When the neutral Hᵢ defect in AgCN₄H₄ (P1̄, No. 2) (40-atom cell, chemical potentials of the pure elements) is calculated with LDA (remark: doubtful: it includes the strain energy of another functional's geometry), the defect formation energy is 0.78 eV. When the neutral V(As) defect (site 2 of 3) in Zr₂CuAs₄ (P4̄m2, No. 115) (28-atom cell, chemical potentials of the pure elements) is calculated with LDA (remark: doubtful: it includes the strain energy of another functional's geometry), the defect formation energy is 0.83 eV. We ran AM05 on the neutral V(Si) defect (3-fold site) in LaPtSi₂ (Cmcm, No. 63) (32-atom cell, chemical potentials of the pure elements) (remark: doubtful: it includes the strain energy of another functional's geometry) and found that its defect formation energy is 2.14 eV. We ran PBEsol on the neutral V(Sn) defect in CuSnSb (P3m1, No. 156) (27-atom cell, chemical potentials of the pure elements) (remark: doubtful) and found that its defect formation energy is 1.28 eV. We ran LDA on the neutral Ti(V) defect in TiV₄Mo₃ (P4/mmm, No. 123) (32-atom cell, chemical potentials of the pure elements) (remark: doubtful: it includes the strain energy of another functional's geometry) and found that its defect formation energy is -0.05 eV. When the neutral V(O) defect in cubic double perovskite Ba₂ZnReO₆ (40-atom cell, chemical potentials of the pure elements) is calculated with r2SCAN+rVV10, the defect formation energy is 5.00 eV. When a neutral Se vacancy (site 7 of 8) in TiSn2PtSe8 (P1) (24-atom cell, from the pure elements) is calculated with PET-OMAD-S (machine-learned potential) (remark: doubtful: it includes the strain energy of another functional's geometry), the defect formation energy is 1.65 eV. We ran LDA on the neutral Rbᵢ defect in Rb₂CaCl₂I₂ (I4/mmm, No. 139) (35-atom cell, chemical potentials of the pure elements) (remark: doubtful: it includes the strain energy of another functional's geometry) and found that its defect formation energy is 0.78 eV. We ran r2SCAN+rVV10 on the neutral V(Mo) defect (site 1 of 2) in NbWMo₂C₂ (P2₁, No. 4) (24-atom cell, chemical potentials of the pure elements) and found that its defect formation energy is 3.19 eV. When a neutral S vacancy (site 2 of 6) in Cd5ZnS6 (Pm) (24-atom cell, from the pure elements) is calculated with PBEsol, the defect formation energy is 2.62 eV. We ran r2SCAN on the neutral V(W) defect (6-fold site) in W₃B₂ (P4/mbm, No. 127) (30-atom supercell, W-rich conditions) and found that its defect formation energy is 1.79 eV. When the neutral V(As) defect in TlAsSe₃ (P2₁, No. 4) (40-atom cell, chemical potentials of the pure elements) is calculated with PET-OMAD-S (machine-learned potential), the defect formation energy is 0.64 eV. When a neutral Al-on-Sc antisite in YSc2AlN4 (R-3m) (32-atom cell, from the pure elements) is calculated with r2SCAN, the defect formation energy is 2.38 eV. When the neutral V(Sn) defect (11-fold site) in Ca₂Au₃Sn₂ (C2/m, No. 12) (42-atom cell, chemical potentials of the pure elements) is calculated with WC (remark: doubtful: it includes the strain energy of another functional's geometry), the defect formation energy is 2.69 eV. We ran r2SCAN+SOC on the neutral As(Ga) defect (site 1 of 2) in In₂Ga₂N₃As (Cm, No. 8) (32-atom cell, chemical potentials of the pure elements) (remark: doubtful: it includes the strain energy of another functional's geometry) and found that its defect formation energy is 3.14 eV. We ran r2SCAN+D3(BJ)-ATM on the neutral Oᵢ defect in Ti₃GeO₈ (P2, No. 3) (24-atom cell, chemical potentials of the pure elements) (remark: doubtful: it includes the strain energy of another functional's geometry) and found that its defect formation energy is 2.36 eV. We ran HSE06 on a neutral Ba interstitial in NaBa4B3N6 (Im-3m) (28-atom cell, from the pure elements) (remark: doubtful: it includes the strain energy of another functional's geometry) and found that its defect formation energy is 5.73 eV. We ran optB88-vdW on the neutral Rbᵢ defect in Rb₂CN₂ (C2/m, No. 12) (35-atom cell, chemical potentials of the pure elements) (remark: doubtful: it includes the strain energy of another functional's geometry) and found that its defect formation energy is 3.13 eV. We ran r2SCAN on a neutral W vacancy (site 4 of 4) in TiW7 (P4/mmm) (32-atom cell, Ti-rich) and found that its defect formation energy is 3.99 eV. When the neutral Ag(Al) defect (site 1 of 2) in LiAgAl₂Se₄ (I4̄, No. 82) (32-atom cell, chemical potentials of the pure elements) is calculated with PBEsol, the defect formation energy is 3.57 eV. When the neutral Agᵢ defect in Ag₅F₃Br₂ (C2/m, No. 12) (30-atom cell, chemical potentials of the pure elements) is calculated with r2SCAN+D3(BJ) (remark: doubtful: it includes the strain energy of another functional's geometry), the defect formation energy is 0.98 eV. When a neutral Sr vacancy (next to 6 Cu, 1 Ga and 6 Sr) in Sr4Cu3Ga (Pmm2) (32-atom cell, from the pure elements) is calculated with PBEsol, the defect formation energy is 1.81 eV. When the neutral Pᵢ defect in Zr₄GaPN₂ (P6̄m2, No. 187) (32-atom cell, chemical potentials of the pure elements) is calculated with r2SCAN+SOC, the defect formation energy is -0.52 eV. When the neutral V(Zn) defect (next to 2 Ag and 10 Zn) in AgZn₅ (P6̄2m, No. 189) (36-atom supercell, Zn-rich conditions) is calculated with PET-OMat-S (machine-learned potential), the defect formation energy is 0.30 eV. When the neutral Cdᵢ defect in Cd₄ZnS₄Te (Imm2, No. 44) (30-atom cell, chemical potentials of the pure elements) is calculated with BEEF-vdW (remark: doubtful: it includes the strain energy of another functional's geometry), the defect formation energy is 2.67 eV. We ran PBEsol on the neutral Nᵢ defect in LaPd₆Cu₆ (C2/m, No. 12) (26-atom cell, chemical potentials of the pure elements) and found that its defect formation energy is 1.26 eV. When a neutral Si vacancy (site 1 of 3) in La2Pt3AgSi4 (P-4m2) (40-atom cell, from the pure elements) is calculated with r2SCAN+SOC (remark: doubtful: it includes the strain energy of another functional's geometry), the defect formation energy is 1.82 eV. When the neutral V(Pt) defect (10-fold site) in MoPt₂Ge₃ (Pmc2₁, No. 26) (24-atom cell, chemical potentials of the pure elements) is calculated with PBEsol, the defect formation energy is 1.60 eV. We ran PBEsol on the neutral Oᵢ defect in PbZrO₃ (P2₁/c, No. 14) (40-atom cell, chemical potentials of the pure elements) and found that its defect formation energy is 0.81 eV. We ran rVV10 on a neutral Se-on-Sn antisite in YSnSe2O (P4/nmm) (30-atom cell, from the pure elements) and found that its defect formation energy is 1.36 eV. When the neutral Gaᵢ defect in SrAg₃Ga (I4mm, No. 107) (25-atom cell, chemical potentials of the pure elements) is calculated with LDA (remark: doubtful: it includes the strain energy of another functional's geometry), the defect formation energy is -0.07 eV. We ran r2SCAN on the neutral Sb(Al) defect in Ti₁₀Al₃Sb₃ (P6̄2m, No. 189) (32-atom cell, chemical potentials of the pure elements) and found that its defect formation energy is -0.57 eV.